r2SCAN+rVV10 predicts that Cu(111) on top of MgB-terminated MgB₂(101̄4) has an ideal work of separation (W_sep) of 2.52 J/m2, a work of adhesion Wad (at most 2γ_metal) of 2.52 J/m2, an equilibrium contact angle of 69 ° and an interfacial distance of 1.65 angstrom.
r2SCAN meta-GGA predicts that ZrMo₂ in contact with GaN(0001̄) has an interfacial energy σ of -0.68 J/m2.
r2SCAN+rVV10 gives Pmmm KAuO2(010) on C2/m Ga2O3(100) a separation work of 0.36 J/m2, a shortest nearest-neighbour distance across the interface of 3.06 angstrom and a potential step due to the interface dipole of -1.04 eV.
r2SCAN+rVV10 gives R-3m Sb(0001) on Fd-3m YNi2(111) a separation work of 2.67 J/m2, a shortest nearest-neighbour distance across the interface of 2.52 angstrom and a V_CPD of 0.59 eV.
r2SCAN+rVV10 predicts that Ta₂N(0001)/LaN(100) has a shortest nearest-neighbour distance across the interface of 1.97 angstrom and a potential step due to the interface dipole of 2.88 eV.
r2SCAN+rVV10 predicts that Zr₃AlN(001)/RbLuO₂(0001) has a shortest nearest-neighbour distance across the interface of 3.54 angstrom and a potential step due to the interface dipole of 2.16 eV.
dielectric-dependent PBE0 gives the a-Zn₀.₈Si₀.₂O₁.₂/GaN interface (remark: a learned potential made the glass) a calculated insulator band gap of 4.396 eV.
r2SCAN meta-GGA predicts that chlorine at an interfacial interstitial position in the NiSi(001)/Si(001) contact (1.12×10¹⁴/cm²) (remark: another sort of site lies lower; the contact is strongly strained; an idealized interface; this method failed its lab check) has an E(interstitial in Si interior) − E(main interface site) of 2.87 eV, a ΔE (interface interstitial minus main interface site) of 0.00 eV, an energy change on moving the impurity from the main interface site to a substitutional site in the first silicon atomic layer of 0.09 eV, an energy of an interstitial in bulk NiSi relative to the main interface site of 4.86 eV and an E(Si site, bulk NiSi) − E(main interface site) of 2.99 eV.